{"formula": "polar orthorhombic (Pca21) HfO2 with La on 6.25% of the cation sites and Nb on 6.25% of the cation sites", "case": "(001) film at +2% biaxial strain, one quasi-random Hf28La2Nb2O64 cell", "xc": "r²SCAN+rVV10", "density [g/cm³]": 9.685, "effective polar phonon frequency [cm-1]": 268}
{"formula": "P21/c monoclinic phase of ZrO₂ with Sc dopants on 12.5% of cation sites and Nb co-dopants on 12.5%", "case": "σ = 0, single SQS configuration, Zr₂₄Sc₄Nb₄O₆₄", "xc": "r²SCAN+rVV10", "density [g/cm³]": 5.676, "effective polar phonon frequency [cm-1]": 344}
{"formula": "polar orthorhombic HfO₂ (space group 29) with cation-site La at 6.25% and compensating O vacancies on 1.56% of the O sublattice", "case": "(111) epitaxial film, -1% biaxial strain, alloy modeled by one Hf₃₀La₂O₆₃ SQS", "xc": "r²SCAN+rVV10", "density [g/cm³]": 10.305, "effective polar phonon frequency [cm-1]": 304}
{"formula": "monoclinic (P21/c) HfO2 with N on 3.12% of the anion sites and compensating vacancies on 1.56% of the O sites", "case": "clamped to the polar phase's (111) plane at 0% biaxial strain, in its own lowest orientation, Hf32O61N2 cell", "xc": "r²SCAN+rVV10", "remark": "the monoclinic phase is strongly distorted", "density [g/cm³]": 9.975, "effective polar phonon frequency [cm-1]": 282}
{"formula": "polar orthorhombic HfO₂ (space group 29) with cation-site Mg at 3.12% and compensating O vacancies on 1.56% of the O sublattice", "case": "(111) epitaxial film, +2% biaxial strain, alloy modeled by one Hf₃₁MgO₆₃ SQS", "xc": "r²SCAN+rVV10", "density [g/cm³]": 10.055, "effective polar phonon frequency [cm-1]": 285}
{"formula": "wurtzite GaN containing 16.7 at.% erbium relative to total cations", "case": "σ = 0, single SQS configuration, Ga₄₀Er₈N₄₈", "xc": "r²SCAN+rVV10", "density [g/cm³]": 6.811, "effective polar phonon frequency (perpendicular to c) [cm-1]": 524, "effective polar phonon frequency (along c) [cm-1]": 472}
{"formula": "ZrO₂ (polar orthorhombic, Pca2_1) with Sc on 6.25% of cation sites and O-site vacancies of which 1.56% of O sites are compensating and 3.12% uncompensated", "case": "σ = 0, single SQS configuration, Zr₃₀Sc₂O₆₁", "xc": "r²SCAN+rVV10", "density [g/cm³]": 5.842, "effective polar phonon frequency [cm-1]": 305}
{"formula": "wurtzite GaN containing 16.7 at.% boron relative to total cations", "case": "(0001) epitaxial film, -1% biaxial strain, alloy modeled by one Ga₄₀B₈N₄₈ SQS", "xc": "r²SCAN+rVV10", "density [g/cm³]": 6.057, "effective polar phonon frequency (perpendicular to c) [cm-1]": 603, "effective polar phonon frequency (along c) [cm-1]": 539}
{"formula": "wurtzite Ga₀.₇₅Sc₀.₂₅N containing 8.33 at.% gadolinium relative to total cations", "case": "σ = 0, single SQS configuration, Ga₃₂Sc₁₂Gd₄N₄₈", "xc": "r²SCAN+rVV10", "density [g/cm³]": 5.630, "effective polar phonon frequency (perpendicular to c) [cm-1]": 521, "effective polar phonon frequency (along c) [cm-1]": 440}
{"formula": "Ce-substituted HfO₂ with the tetragonal P42/nmc structure and an Ce cation fraction of 6.25%", "case": "epitaxially strained to the (111) plane of the polar phase at 0% biaxial strain, in its own lowest-energy orientation, single Hf₃₀Ce₂O₆₄ SQS", "xc": "r²SCAN+rVV10", "density [g/cm³]": 10.333, "effective polar phonon frequency [cm-1]": 148}
{"formula": "monoclinic (P21/c) ZrO2", "case": "clamped to the polar phase's (111) plane at +1% biaxial strain, in its own lowest orientation", "xc": "r²SCAN+rVV10", "density [g/cm³]": 6.110, "effective polar phonon frequency [cm-1]": 342}
{"formula": "Hf₀.₅Zr₀.₅O₂ (Pca2₁) doped with Ge at 6.25% of the cation sublattice", "case": "(111) epitaxial film, +2% biaxial strain, alloy modeled by one Hf₁₅Zr₁₅Ge₂O₆₄ SQS", "xc": "r²SCAN+rVV10", "density [g/cm³]": 7.930, "effective polar phonon frequency [cm-1]": 270}
{"formula": "wurtzite GaN with Sc on 50% of the cation sites", "case": "(0001) film at +1% biaxial strain, one quasi-random Ga24Sc24N48 cell", "xc": "r²SCAN+rVV10", "density [g/cm³]": 4.683, "effective polar phonon frequency (perpendicular to c) [cm-1]": 529, "effective polar phonon frequency (along c) [cm-1]": 398}
{"formula": "P21/c ZrO₂ with 6.25% of the cations replaced by Si", "case": "epitaxially strained to the (001) plane of the polar phase at 0% biaxial strain, in its own lowest-energy orientation, single Zr₃₀Si₂O₆₄ SQS", "xc": "r²SCAN+rVV10", "density [g/cm³]": 5.609, "effective polar phonon frequency [cm-1]": 349}
{"formula": "tetragonal (P42/nmc) ZrO2 with Al on 12.5% of the cation sites and compensating vacancies on 3.12% of the O sites, with the dopants filling adjacent cation planes in turn, normal to the polar phase's a axis", "case": "stress-free, Zr28Al4O62 cell", "xc": "r²SCAN+rVV10", "density [g/cm³]": 5.730, "effective polar phonon frequency [cm-1]": 244}
{"formula": "wurtzite AlN containing 66.7 at.% gallium relative to total cations", "case": "σ = 0, single SQS configuration, Ga₃₂Al₁₆N₄₈", "xc": "r²SCAN+rVV10", "density [g/cm³]": 5.248, "effective polar phonon frequency (perpendicular to c) [cm-1]": 595, "effective polar phonon frequency (along c) [cm-1]": 564}